{"compound": "alpha2-Ti3Al", "system": "(20-21) surface", "method": "r2SCAN", "surface energy [J/m2]": 2.1}
{"compound": "tetragonal Mg2 S4 Se1 Zn3", "space_group": "I-4m2", "system": "(001) surface", "method": "r²SCAN+rVV10", "surface energy [J/m2]": 0.8}
{"compound": "WSi", "space_group": "P4/nmm", "system": "(101) surface", "method": "r2SCAN", "surface energy [J/m2]": 2.7}
{"compound": "trigonal Al2 Nb1 Ti3", "space_group": "P-3m1", "system": "(11-20) surface", "method": "r2SCAN", "surface energy [J/m2]": 2.1}
{"compound": "HoCrO3", "space_group": "Pnma", "system": "(301) surface", "method": "r²SCAN+U", "remark": "may be polar", "surface energy [J/m2]": 2.0}
{"compound": "tetragonal Ga4 Sb2 Sn1 Te1", "space_group": "I-42m", "system": "(112) surface", "method": "r²SCAN+rVV10", "remark": "may be polar", "surface energy [J/m2]": 0.7}
{"compound": "tetragonal Ag16 Hg1 Se32 Si8 Zn7", "space_group": "I-4", "system": "(100) surface", "method": "r2SCAN", "surface energy [J/m2]": 0.8}
{"compound": "rhombohedral B2 C1 Th1", "space_group": "R-3m", "system": "(11-23) surface", "method": "PBEsol", "surface energy [J/m2]": 1.9}
{"compound": "Ag8Hg4Sn3TcSe16", "space_group": "Cm", "system": "(021) surface", "method": "r²SCAN+rVV10", "surface energy [J/m2]": 0.3}
{"compound": "rhombohedral Mo5 Ta2", "space_group": "R-3m", "system": "(11-20) surface", "method": "r2SCAN", "surface energy [J/m2]": 3.0}
{"compound": "Nb3Si2", "space_group": "P4/mbm", "system": "(201) surface", "method": "r2SCAN", "surface energy [J/m2]": 2.2}
{"compound": "rhombohedral O6 Sc3 Ti1", "space_group": "R-3", "system": "(12-32) surface", "method": "r²SCAN+rVV10", "surface energy [J/m2]": 1.6}
{"compound": "HfNi6Si4", "space_group": "R-3m", "system": "(20-25) surface, no spin", "method": "PBEsol", "surface energy [J/m2]": 2.1}
{"compound": "tetragonal Al1 Pt15 Sn4", "space_group": "P4/mmm", "system": "(112) surface", "method": "r2SCAN", "surface energy [J/m2]": 1.7}
{"compound": "orthorhombic Hf4 N6 Th1", "space_group": "Cmcm", "system": "(130) surface", "method": "r2SCAN", "surface energy [J/m2]": 1.5}
{"compound": "tetragonal La3 Tb1", "space_group": "I4/mmm", "system": "(100) surface", "method": "r2SCAN", "surface energy [J/m2]": 0.8}
{"compound": "hexagonal N1 Zr3", "space_group": "P63/mmc", "system": "(21-30) surface", "method": "r2SCAN", "remark": "perhaps lowered by a distortion", "surface energy [J/m2]": 1.9}
{"compound": "orthorhombic Hg1 In3 Zr2", "space_group": "Cmmm", "system": "(010) surface", "method": "r2SCAN", "surface energy [J/m2]": 1.1}
{"compound": "cubic Ga1 Ho1", "space_group": "Pm-3m", "system": "(211) surface", "method": "r2SCAN", "surface energy [J/m2]": 1.2}
{"compound": "monoclinic C4 Hf1 Nb2 Th1", "space_group": "P2/m", "system": "(111) surface", "method": "r2SCAN", "surface energy [J/m2]": 1.1}
{"compound": "Y3Cu3Sb4", "space_group": "I-43d", "system": "(100) surface", "method": "r²SCAN+rVV10", "remark": "may be polar", "surface energy [J/m2]": 1.3}
{"compound": "HfZrO4", "space_group": "P21", "system": "(102) surface", "method": "r2SCAN", "surface energy [J/m2]": 1.5}
{"compound": "monoclinic Mg3 Nb2 O8", "space_group": "C2/c", "system": "(111) surface", "method": "r2SCAN", "surface energy [J/m2]": 1.1}
{"compound": "cubic Li1 O4 Sc3", "space_group": "Pm-3m", "system": "(100) surface", "method": "r2SCAN", "surface energy [J/m2]": 1.2}
{"compound": "hexagonal Cu1 N1 Ti2", "space_group": "P63/mmc", "system": "(10-12) surface", "method": "r2SCAN", "surface energy [J/m2]": 1.9}
{"compound": "PdPt7", "space_group": "Fm-3m", "system": "(211) surface", "method": "r2SCAN", "surface energy [J/m2]": 1.9}
{"compound": "orthorhombic Al2 Ba1 Mg10", "space_group": "Fmmm", "system": "(101) surface", "method": "r2SCAN", "surface energy [J/m2]": 0.8}
{"compound": "orthorhombic B3 Ni1 Zr3", "space_group": "Cmcm", "system": "(011) surface, no spin", "method": "r2SCAN", "surface energy [J/m2]": 2.3}
{"compound": "Sm3Au3Bi4", "space_group": "I-43d", "system": "(332) surface", "method": "r²SCAN+rVV10", "surface energy [J/m2]": 1.1}
{"compound": "orthorhombic Co1 Ge1 Hf1", "space_group": "Pnma", "system": "(101) surface", "method": "r2SCAN", "surface energy [J/m2]": 1.9}
{"compound": "cubic Ag1 Er1 Pb1", "space_group": "F-43m", "system": "(100) surface, another cut", "method": "r2SCAN", "surface energy [J/m2]": 1.1}
{"compound": "tetragonal Li3 Na1 O4 Si1", "space_group": "I4/m", "system": "(100) surface", "method": "r2SCAN", "surface energy [J/m2]": 0.9}